DFT results

Task: estimate the r²SCAN result for La4 Ru2 Zn3 (space group C2/m, monoclinic).
Answer: mean Bader charge (La) 1.00 e, mean Bader charge (Ru) -1.16 e and mean Bader charge (Zn) -0.56 e

Task: estimate the r²SCAN+rVV10 result for In2Se (space group C2/m).
Answer: mean Bader charge (In) 0.45 e and mean Bader charge (Se) -0.90 e